Calculated properties

compound, space group, case, functional, remark, result
Sr3MnN3, #176, "substitutional P impurity at the N site (P_N), sublattice concentration 1/12", HSE06, "doubtful: the run may have ended in a false, metastable or unconverged electronic or spin state", electronic density of states near the Fermi level (within about 0.4 eV) 0.123 states/eV per atom; spin polarization P close to the Fermi level 81.40 %
Ni2Ge3O8, C2/m, -, HSE06, -, net magnetization 0.31 Bohr magnetons per atom
(100)-oriented YScGa surface, #129, slab thickness = 6.4 Å, r²SCAN+D3(BJ)+SOC, -, theoretical bandgap energy 0.00 eV
(001)-oriented CrAl4 surface, #87, slab thickness = 10.3 Å, r2SCAN, doubtful, E_vac − E_F 4.40 eV
La2RhNiB2N2, #115, "neutral vacant Ni site (Va_Ni), 32-site supercell, all Δμ = 0 relative to the elemental phases", r²SCAN+rVV10, -, E_f 2.11 eV
TaNb3C5, Cm, -, PET-OMat-S (machine-learned potential), -, transverse wave speed c_T in a polycrystalline solid 4.409 km s⁻¹; θ_D from the mean sound velocity 631.4 K
Pb5Sn2Se7, C2/m, "(001) surface, 9.5 Å film", LDA, doubtful: it includes the strain energy of another functional's geometry, surface energy γ 0.39 J/m^2
(010)-oriented PtPd5GeSi2 surface, #38, slab thickness = 22.3 Å, PBEsol, -, electronic density of states near the Fermi level (within about 0.2 eV) 0.215 states/eV per atom